Simulation summary

| Compound | Space group | Case | Theory | Result |
|---|---|---|---|---|
| ordered In₀.₅Al₀.₅N | Pmc2₁ | +2.4% equibiaxial strain in (001), other strain components zero | PET-OMat-S (machine-learned potential) | energy relative to the unstrained structure 16.39 meV per atom; mean in-plane stress (negative in compression) 7.930 GPa |
| LiOH | P4/nmm | ε_[100] = -1.5%, uniaxial | PBE+D3 | energy relative to the unstrained structure 0.379 meV per atom; tension-positive uniaxial stress -0.953 GPa |
| GaBP2 | R3m | +2% biaxial strain in the (0001) plane | r²SCAN | energy relative to the unstrained structure 9.404 meV per atom; mean in-plane stress (negative in compression) 4.594 GPa |
| NaAlSi | P4/nmm | +1% biaxial strain in the (110) plane, other dimensions held | PET-OMat-S (machine-learned potential) | energy relative to the unstrained structure 1.137 meV per atom; mean in-plane stress (negative in compression) 0.817 GPa |